First-principles data

Crystal & Case & Theory & Remark & Result \\
\hline
transition state of the gas-phase reaction CoCp2 + Si(OH)3(Si(OH)3) → Co(Si(OH)3)Cp + Si(OH)3(cyclo[CHCHCHCHCH]) & doublet path, step 2 of 2; second reactant: a molecular model of an oxygen vacancy, which is an Si-Si bond; surface modeled: silica & ωB97X-D3(BJ) & another of the model's groups binds in the highest saddle, which may lie too low & Co-C distance (bond that the reaction breaks) 2.16 Å; Co-C Mayer bond order (bond that the reaction breaks) 0.79; Si-Si distance (bond that the reaction breaks) 3.29 Å; Si-Si Mayer bond order (bond that the reaction breaks) 0.07; Co-Si distance (bond that the reaction forms) 2.23 Å; Co-Si Mayer bond order (bond that the reaction forms) 0.89 \\
the transition state of the gas-phase ligand exchange Co(CH2CHCH2)(CO)3 + TiCl4 → CoCl(CO)3 + Ti(CH2CHCH2)Cl3 & triplet path, step 2 of 2 & ωB97X-D3(BJ) & - & Co-C distance (bond that the reaction breaks) 2.53 Å; Co-C Mayer bond order (bond that the reaction breaks) 0.45; Ti-Cl distance (bond that the reaction breaks) 2.39 Å; Ti-Cl Mayer bond order (bond that the reaction breaks) 0.71; Co-Cl distance (bond that the reaction forms) 2.41 Å; Co-Cl Mayer bond order (bond that the reaction forms) 0.44 \\
gas-phase ligand exchange Co(tmeda)Cl2 + Al(CH3)3 → Co(tmeda)(CH3)Cl + Al(CH3)2Cl & tmeda: tetramethylethylenediamine & ωB97X-D3(BJ) & - & Co-C distance (new bond in the first product) 2.00 Å; Co-C Mayer bond order (new bond in the first product) 0.98; Hirshfeld charge on the Co in the first product 0.24 e; Al-Cl distance (new bond in the second product) 2.11 Å; Al-Cl Mayer bond order (new bond in the second product) 1.14; Hirshfeld charge on the Al in the second product 0.58 e \\